{"compound": "α-cristobalite SiO2 (101) with silanol number α_OH = 4.9 nm⁻² (single silanols)", "system": "C atom (in a molecule with no bond to the surface; bonded to 3 H and C) of intact adsorbed BuNH2, θ = 0.61 nm⁻²", "method": "PBEsol ΔSCF on r2SCAN+rVV10 geometries", "remark": "not checked against measurements", "core-level C 1s binding-energy shift (relative to C bonded to 3 H and C in gaseous BuNH2) [eV]": -0.34}
{"compound": "NH2NH on the (111) surface of rhodium precovered with 6.0 chlorine atoms per nm²", "system": "surface cell area 1.01 nm²", "method": "rev-vdW-DF2", "remark": "this method missed its lab check on clean surfaces", "E_f (vs. NH3(g), H2(g)) [eV]": 0.72, "adsorption energy relative to that on the clean surface (positive = destabilized) [eV]": 0.27}
{"compound": "gas-phase dissociative ionization e⁻ + GeCl3(SMe) → GeCl2(SMe)⁺ + Cl + 2 e⁻", "method": "PBE0-D3(BJ)//ωB97X-D3(BJ)", "remark": "not checked against measurements", "thermochemical reaction threshold ΔE(0 K) [eV]": 11.38}
{"compound": "regular Si-Si bond with added H near the interface of Si4O5N2 on Si(001)", "system": "1.0 Å from interface 1 on the Si side", "method": "r2SCAN", "remark": "one site in one model; the defect moves or rebonds away from this site; not checked against measurements", "energy released on capture of an interstitial H atom from 5.5 Å inside the Si (E_C − E_F = 0 in Si) [eV]": 0.63}
{"compound": "beta-Si3N4", "system": "O substitutional on N (O_N), on N bonded to 3 Si at 1.73 Å on average, magnetization 0 μB per cell at charge +1 and 1 μB per cell at charge 0", "method": "DD-r2SCAN", "remark": "one charge is never the lowest (negative U); such values missed their lab check", "optical ionization energy (vertical) for electron detrapping from charge 0 [eV]": 5.11, "vertical luminescence energy for valence-band hole capture, initial defect charge 0 [eV]": 1.84}
{"compound": "Ge(111) with every top Ge atom bearing a single Cl", "system": "etch step (*Ge)GeCl3 + HCl(g) → *GeH + GeCl4(g) (HCl breaking the last Ge-Ge back bond; once the site has reacted with 2 HCl), 1.25 nm² surface cell", "method": "RPBE//r2SCAN+rVV10", "remark": "r2SCAN+rVV10 missed its lab check on barriers; a barrierless path may exist; a lower path may exist; includes the strain of a crowded layer; its electronic state is in doubt; other bonds change too", "activation energy from the adsorbed state [eV]": 1.71, "apparent activation barrier relative to the separated reactants [eV]": 1.78, "activation energy of the reverse reaction, measured from the adsorbed products [eV]": 4.14, "E_a,overall (largest rise from any state to a later one, incl. desorption) [eV]": 1.78}
{"compound": "anation of aqueous [AlF(H2O)5]²⁺ by F⁻ yielding [AlF2(H2O)4]⁺ + H2O", "method": "r2SCAN-D4/SMD//B3LYP-D4 with 12 explicit outer waters", "remark": "the same calculation in ωB97M-V/SMD missed its lab check; the method's mean absolute error on like measurements is 1.9 log units", "log10 of the stability constant at 25 °C": 4.6}
{"compound": "wurtzite GaN with Sc on 33.3% of the cation sites", "system": "(0001) film at 0% biaxial strain, one quasi-random Ga32Sc16N48 cell", "method": "PBEsol", "remark": "the same calculation in r2SCAN+rVV10 missed its lab check", "ε_∞,⊥": 6.23, "ε_zz^∞ (z ∥ c)": 6.46}
{"compound": "breakup of adsorbed Al(CH3CH(CH2)CH3)Br into surface-bound AlBr and CH3CH(CH2)CH3 fragments on the Al/Sc-terminated (111) face of Al3Sc", "method": "harmonic transition-state theory on rev-vdW-DF2", "remark": "this method missed its lab check on barriers", "log10(k_f/s⁻¹) at 200 °C": 0.4, "log10(k_f/s⁻¹) at 300 °C": 2.5, "log10(k_f/s⁻¹) at 400 °C": 4.1, "300 °C reverse rate constant per site at unit coverages, log10(k/s⁻¹)": 6.2}
{"compound": "monoclinic HfO2", "system": "F substitutional on O paired with an O monovacancy (F_O–V_O), charge 0, spin 1/2, on the O site with 4 Hf at a mean 2.20 Å and the O site with 3 Hf at a mean 2.08 Å, about C1 symmetry, nucleus: Hf with 6 O at 2.03 to 2.28 Å, 3.28 Å from the atom with the most spin", "method": "r2SCAN on HSE06 geometries", "remark": "hardly checked against measurements for such a metal; the orbital term is left out, and may be large; the isotropic part lacks core polarization", "¹⁷⁷Hf Fermi contact hyperfine interaction [MHz]": -9.04, "¹⁷⁷Hf anisotropic hyperfine parameter b (A∥ = a + 2b) [MHz]": -2.59}
{"compound": "gas-phase dissociation HfH(iPr)3 → Hf(iPr)3 + H", "method": "ωB97M-V//ωB97X-D3(BJ)", "remark": "not checked against measurements", "BDE at 0 K [eV]": 3.66}
{"compound": "WC", "space_group": "#187", "system": "Na solute, Δμ_i ≤ 0 and vacancy E_f ≥ 0 as the only bounds on the rich limits, no limits from other compounds", "method": "PBEsol on r2SCAN geometries", "remark": "the same calculation in r2SCAN missed its lab check; may not be converged with the cell's size; this route is in doubt", "equilibrium activation energy for diffusion by the W vacancy mechanism, relative to its most stable site (W-rich limit) [eV]": 9.47, "Q (V_W mechanism, equilibrium, C-rich, from the most stable site) [eV]": 8.98}